Computed values

When a neutral S vacancy in Mo2SSeTe2 [P3m1] (24-atom cell, from the pure elements) is calculated with PET-OMat-S+D3(BJ) (machine-learned potential), the formation energy is 3.73 eV.